First-principles data

* Bi2VSbO8 in I-4, tetragonal, at 20 GPa: mBEEF theoretical band gap Eg 2.12 eV
* Cs3Au2Cl2Br3 in I4/mmm: hybrid DFT (HSE06) theoretical band gap Eg 2.35 eV
* ScCu2Ga3 in P6/mmm, hexagonal: MS-B86bl theoretical band gap Eg 0.00 eV
* CsClF6 in R-3m, rhombohedral, +2% uniaxial strain along [11-20]: DFT (PBEsol) theoretical band gap Eg 3.34 eV